With TM, we obtain for intermetallic Ti8In in I4/mmm a formation energy of -0.07 eV per atom. With HSE06, we obtain for Zn2HfSnO6 (zinc hafnium tin oxide) in R3 a lowest optical phonon at the zone centre (negative if imaginary) of 113.5 cm⁻¹. Calculations on MgYPt2Si2 (magnesium yttrium platinum silicide) in P-3m1 with PET-OMat-S (machine-learned potential) yield a shear modulus (Hill average) of 46.43 GPa, a Young's modulus (Hill average) of 123.1 GPa, an elastic constant C11 of 232.7 GPa, an elastic constant C12 of 113.0 GPa, an elastic constant C13 of 78.40 GPa and an elastic constant C33 of 126.0 GPa. With AK13, we obtain for SrTlO6I in P312 a mean electron effective mass of 0.77 electron masses.